Calculated properties

LAK on r²SCAN geometries predicts that a Ga atom (neighbours O at 1.85, 1.86, 1.86 and 1.89 Å; nearest metal Ga at 3.17 Å; 4.64 Å from the defect) at an O vacancy holding one H (charge 0; as H on metal; the missing O was bonded to 3 Ga; nearest metals Ga at 1.8 Å, Ga at 2.1 Å, Ga at 2.3 Å, Zn at 2.8 Å and Ga at 3.1 Å) in amorphous mixed oxide of indium, gallium and zinc in the atomic proportions 1:4:1 (remark: a learned potential made the glass; this form is never the stable one in HSE06) has a net s spin on the atom (in its PAW sphere) of 0.007 electrons, a net p spin on the atom (in its PAW sphere) of 0.005 electrons and a net d spin on the atom (in its PAW sphere) of 0.001 electrons.

HSE06 on r²SCAN geometries gives an O atom (neighbours Ga at 1.84 Å (which has 4 O), Ga at 1.86 Å (3 O), Zn at 2.00 Å (4 O); 2.42 Å from the defect) at an O vacancy holding one H (charge 0; as H on metal; the missing O was bonded to 2 Ga and 1 Zn; nearest metals Ga at 1.8 Å, Zn at 2.0 Å, Ga at 2.2 Å, Ga at 2.6 Å and Ga at 2.8 Å) in amorphous Ga-Zn mixed oxide with a molar Ga-to-Zn ratio of 5:1 (remark: a learned potential made the glass; it may ionize in a larger cell; this form is never the stable one in HSE06) a net s spin on the atom (in its PAW sphere) of 0.005 electrons and a net p spin on the atom (in its PAW sphere) of 0.044 electrons.

LAK on r²SCAN geometries predicts that an O atom (neighbours Ga at 1.83 Å (which has 3 O), Ga at 1.92 Å (5 O), In at 2.17 Å (5 O); 2.92 Å from the defect) at an O vacancy holding one H (charge 0; as H on metal; the missing O was bonded to 1 Ga and 3 Zn; nearest metals Zn at 1.7 Å, Zn at 1.9 Å, Ga at 2.1 Å, Zn at 2.2 Å and In at 3.4 Å) in amorphous InGaZnO4 (remark: a learned potential made the glass; it may ionize in a larger cell; this form is never the stable one in HSE06) has a net s spin on the atom (in its PAW sphere) of 0.004 electrons and a net p spin on the atom (in its PAW sphere) of 0.031 electrons.

HSE06 on r²SCAN geometries gives an O atom (neighbours Zn at 1.99 Å (which has 4 O), Zn at 2.01 Å (4 O), In at 2.13 Å (6 O), In at 2.24 Å (5 O); 3.48 Å from the defect) at an O vacancy with one H 2.1 Å away (charge 0; as H on metal; the missing O was bonded to 2 In, 1 Ga and 1 Zn; the metals nearest to the vacant site are In at 1.7 Å, In at 1.8 Å, Ga at 2.5 Å, Zn at 2.6 Å and Zn at 3.2 Å) in amorphous In-Ga-Zn oxide (In:Ga:Zn = 2:1:3) (remark: a learned potential made the glass; this form is never the stable one in HSE06) a net s spin on the atom (in its PAW sphere) of 0.003 electrons and a net p spin on the atom (in its PAW sphere) of 0.046 electrons.

HSE06 on r²SCAN geometries gives an O atom (neighbours Ga at 1.79 Å (which has 4 O), Zn at 1.89 Å (3 O), Zn at 1.97 Å (4 O); 3.08 Å from the defect) at an O vacancy holding one H (charge 0; as H on metal; the missing O was bonded to 4 Zn; nearest metals Zn at 1.9 Å, Zn at 2.0 Å, Zn at 2.1 Å, Zn at 2.4 Å and Zn at 3.6 Å) in amorphous Ga-Zn mixed oxide with a molar Ga-to-Zn ratio of 1:5 (remark: a learned potential made the glass; this form is never the stable one in HSE06) a net s spin on the atom (in its PAW sphere) of 0.005 electrons and a net p spin on the atom (in its PAW sphere) of 0.049 electrons.

HSE06 on r²SCAN geometries gives a Ga atom (neighbours O at 1.85, 1.85 and 1.88 Å; nearest metal Zn at 2.69 Å; 1.83 Å from the defect) with the most spin in its sphere at an O vacancy holding one H (charge 0; as H on metal; the missing O was bonded to 1 Ga and 3 Zn; nearest metals Zn at 1.6 Å, Ga at 1.8 Å, Zn at 2.2 Å, Zn at 2.7 Å and Zn at 3.5 Å) in amorphous mixed oxide of indium, gallium and zinc in the atomic proportions 1:3:6 (remark: a learned potential made the glass; this form is never the stable one in HSE06) a net s spin on the atom (in its PAW sphere) of 0.081 electrons, a net p spin on the atom (in its PAW sphere) of 0.100 electrons and a net d spin on the atom (in its PAW sphere) of 0.015 electrons.

HSE06 on r²SCAN geometries gives an H atom (neighbours Zn at 1.73 Å (which has 3 O), In at 1.98 Å (5 O); nearest O at 2.72 and 2.83 Å) at an O vacancy holding one H (charge 0; as H on metal; the missing O was bonded to 2 In and 2 Zn; nearest metals Zn at 1.9 Å, In at 2.3 Å, In at 2.3 Å, Zn at 2.5 Å and Zn at 3.1 Å) in amorphous mixed oxide of indium, gallium and zinc in the atomic proportions 3:1:1 (remark: a learned potential made the glass; it may ionize in a larger cell; this form is never the stable one in HSE06) a net s spin on the atom (in its PAW sphere) of 0.018 electrons.

r2SCAN predicts that an In atom (neighbours O at 2.05, 2.09 and 2.14 Å; nearest metal Zn at 3.14 Å; 1.86 Å from the defect) with the most spin in its sphere at an O vacancy with one H 4.2 Å away (charge 0; as H on metal; the missing O was bonded to 1 In and 2 Ga; the metals nearest to the vacant site are In at 1.9 Å, Zn at 2.0 Å, In at 2.4 Å, In at 2.5 Å and Ga at 3.4 Å) in amorphous In-Ga-Zn oxide (In:Ga:Zn = 4:1:1) (remark: a learned potential made the glass; the structure isn't a minimum in HSE06; this form is never the stable one in HSE06) has a net s spin on the atom (in its PAW sphere) of 0.113 electrons, a net p spin on the atom (in its PAW sphere) of 0.093 electrons and a net d spin on the atom (in its PAW sphere) of -0.001 electrons.

r2SCAN predicts that an H atom (neighbours Ga at 1.54 Å (which has 3 O), Ga at 2.02 Å (5 O); nearest O at 2.32 and 2.46 Å) at an O vacancy holding one H (charge 0; as H on metal; the missing O was bonded to 3 Ga; nearest metals Ga at 1.9 Å, Ga at 1.9 Å, Ga at 2.5 Å, Ga at 3.3 Å and Ga at 3.5 Å) in amorphous In-Ga mixed oxide with a molar In-to-Ga ratio of 1:5 (remark: a learned potential made the glass; this form is never the stable one in HSE06) has a net s spin on the atom (in its PAW sphere) of 0.001 electrons.

r2SCAN predicts that a Ga atom (neighbours O at 1.90, 1.91 and 1.97 Å; nearest metal Zn at 2.87 Å; 4.04 Å from the defect) with the most spin in its sphere at an O vacancy holding one H (charge 0; as H on metal; the missing O was bonded to 2 Ga and 1 Zn; nearest metals Ga at 1.8 Å, Ga at 1.8 Å, Zn at 2.2 Å, Ga at 3.0 Å and Zn at 3.1 Å) in amorphous Ga-Zn mixed oxide with a molar Ga-to-Zn ratio of 2:1 (remark: a learned potential made the glass; this form is never the stable one in HSE06) has a net s spin on the atom (in its PAW sphere) of 0.206 electrons, a net p spin on the atom (in its PAW sphere) of 0.128 electrons and a net d spin on the atom (in its PAW sphere) of -0.004 electrons.

LAK on r²SCAN geometries predicts that an O atom (neighbours Ga at 1.86 Å (which has 4 O), Zn at 1.99 Å (3 O), Zn at 2.13 Å (4 O), In at 2.20 Å (5 O); 2.46 Å from the defect) at an O vacancy holding one H (charge 0; as H on metal; the missing O was bonded to 2 In and 2 Zn; nearest metals Zn at 2.0 Å, In at 2.1 Å, In at 2.1 Å, Zn at 3.2 Å and Zn at 3.5 Å) in amorphous In-Ga-Zn oxide (In:Ga:Zn = 5:1:3) (remark: a learned potential made the glass; it may ionize in a larger cell; this form is never the stable one in HSE06) has a net s spin on the atom (in its PAW sphere) of 0.005 electrons and a net p spin on the atom (in its PAW sphere) of 0.043 electrons.

r2SCAN gives an O atom (neighbours Ga at 1.89 Å (which has 3 O), Ga at 1.89 Å (4 O), Ga at 1.97 Å (5 O); 2.98 Å from the defect) at an O vacancy holding one H (charge 0; as H on metal; the missing O was bonded to 3 Ga; nearest metals Ga at 1.8 Å, Ga at 2.3 Å, Ga at 2.8 Å, Ga at 3.1 Å and Ga at 3.6 Å) in amorphous Ga2O3 (remark: a learned potential made the glass; this form is never the stable one in HSE06) a net s spin on the atom (in its PAW sphere) of 0.008 electrons and a net p spin on the atom (in its PAW sphere) of 0.071 electrons.

r2SCAN gives an In atom (neighbours O at 2.06, 2.17, 2.25 and 2.25 Å; nearest metal Zn at 2.94 Å; 3.85 Å from the defect) with the most spin in its sphere at an O vacancy with one H 6.0 Å away (charge 0; as H on metal; the missing O was bonded to 1 In and 2 Ga; the metals nearest to the vacant site are In at 2.0 Å, Zn at 2.2 Å, Ga at 2.5 Å, Ga at 3.0 Å and In at 3.1 Å) in amorphous In-Ga-Zn oxide (In:Ga:Zn = 2:3:1) (remark: a learned potential made the glass; this form is never the stable one in HSE06) a net s spin on the atom (in its PAW sphere) of 0.135 electrons, a net p spin on the atom (in its PAW sphere) of 0.081 electrons and a net d spin on the atom (in its PAW sphere) of 0.009 electrons.